Calculated properties

Formula, Symmetry, Functional, Calculated lowest direct band-gap energy E_dir [eV]
tetragonal BaAu2O2, "I41/amd, No. 141", HSE06 hybrid DFT, 2.624